Computed values

compound & space group & theory & remark & largest spin moment on one atom [μB] \\
\hline
cesium lithium cobalt fluoride CsLiCoF$_{4}$ & P4/mmm & HSEsol & not the ground state & 2.631 \\
BaFe2P2I2 & Immm & LDA & - & 1.152 \\